Calculated properties

Calculations on Hf2Zr3N5 in I4/mmm with PET-MAD-S 1.6 (machine-learned potential) yield a heat of formation of -2.0 eV per atom.

With PET-OMAD-S+D3(BJ) (machine-learned potential), we obtain for Hf2ZrTiSe8 in C2/m a heat of formation of -1.3 eV per atom.

With rev-vdW-DF2, we obtain for MoSn3Zr2Se12 in P312 a heat of formation of -0.6 eV per atom.

Calculations on LaAuIn in Pnma with PBEsol yield a heat of formation of -0.7 eV per atom.

Calculations on Pt2YMgSi2 in P-3m1 with HSE06 (remark: doubtful: it includes the strain energy of another functional's geometry) yield a heat of formation of -1.1 eV per atom.

With r²SCAN, we obtain for Ni3Si4 in C2/m a heat of formation of -0.4 eV per atom.

Calculations on Sc4Ru3Ga in R-3m with PBEsol yield a heat of formation of -0.6 eV per atom.

Calculations on GaS2 in P-1 with rVV10 (remark: doubtful: it relaxed to a cell whose proportions differ from the given one's by over 8%) yield a heat of formation of -0.6 eV per atom.

Calculations on HgLi2HF6 in C2/m with r2SCAN+SOC (remark: doubtful: it includes the strain energy of another functional's geometry) yield a heat of formation of -2.1 eV per atom.

Calculations on RuFe3Ca2Si2P2 in C2 with PBEsol yield a heat of formation of -0.8 eV per atom.

Calculations on BaVAs2O8 in C2/m with vdW-DF2 (remark: doubtful: it includes the strain energy of another functional's geometry) yield a heat of formation of -2.0 eV per atom.

Calculations on Sc4Fe2SiGe3 in Cm with r²SCAN yield a heat of formation of -0.6 eV per atom.

Calculations on Hg4CdS2Se3 in Imm2 with r²SCAN yield a heat of formation of -0.3 eV per atom.

Calculations on In4IrCo3Fe4Ti4 in P-43m with r²SCAN yield a heat of formation of -0.1 eV per atom.

Calculations on Hf2CS in R3m with PET-OMAD-S (machine-learned potential) yield a heat of formation of -1.4 eV per atom.

When LiH3O2 (C2/m) is measured, the formation enthalpy is -188.77 kcal/mol (single crystal, 298 K). Calculations on LiH3O2 in C2/m with MACE-MPA-0+D3(BJ) (machine-learned potential) yield a heat of formation of -1.5 eV per atom.

Calculations on CuPdSrGe2 in I-4m2 with PET-OMAD-S (machine-learned potential) yield a heat of formation of -0.6 eV per atom.

Calculations on NaLa2TlSe4 in P2/m with HSE06 yield a heat of formation of -1.8 eV per atom.

With r2SCAN+rVV10, we obtain for Cu8Co in I4/mmm (remark: doubtful: it includes the strain energy of another functional's geometry) a heat of formation of 0.1 eV per atom.

With PBEsol, we obtain for Ni4Pt5Fe4 in I4/m a heat of formation of -0.1 eV per atom.

With optB86b-vdW, we obtain for PtNi3Rh4Ge4 in P-43m a heat of formation of -0.3 eV per atom.

Calculations on PtWTa2 in Ama2 with PBEsol yield a heat of formation of -0.3 eV per atom.

Calculations on Ag2MgGeTe4 in I-42m with PBEsol yield a heat of formation of -0.2 eV per atom.

Calculations on InAl2Ga6Ag3La3 in F222 with optPBE-vdW yield a heat of formation of -0.5 eV per atom.

With vdW-DF, we obtain for ordered In0.875Ga0.125Se in R3m a heat of formation of -0.6 eV per atom.

Calculations on UOS in P4/nmm with MACE-MPA-0 (machine-learned potential) yield a heat of formation of -2.5 eV per atom.

With MACE-MPA-0 (machine-learned potential), we obtain for InRu4Sc5 in P4/mmm a heat of formation of -0.6 eV per atom.

With HSE06, we obtain for CuK2Sb in Cmcm a heat of formation of -0.4 eV per atom.

Calculations on BiGaNi2Hf2 in I-42d with HSE06 yield a heat of formation of -0.6 eV per atom.

With LDA, we obtain for ScNbO4 in C2/m (remark: doubtful: it includes the strain energy of another functional's geometry) a heat of formation of -3.4 eV per atom.

Calculations on GeSiCSn in Pmm2 with HSE06 (remark: doubtful: it includes the strain energy of another functional's geometry) yield a heat of formation of 0.5 eV per atom.

With PET-OMat-S (machine-learned potential), we obtain for GaZnCuS3 in Cm a heat of formation of -0.6 eV per atom.